Compound	System	Theory	Remark	Energy barrier measured from the adsorbed state [eV]	ETS − E(separated reactants) [eV]	ΔE‡_rev (adsorbed products) [eV]
α-cristobalite SiO2(101) with 4.9 single silanols per nm²	reaction O-SiHCl2* + H2O → O-SiHCl(OH)* + HCl (co-reactant's ligand exchange; following O-H* + SiHCl3 → O-SiHCl2* + HCl; the grafted Si is bonded to one O of the surface), 1.63 nm² cell	ωB97M-V//r2SCAN+rVV10	r2SCAN+rVV10 missed its lab check on barriers; the saddle covers only part of the step	0.44	-0.15	0.50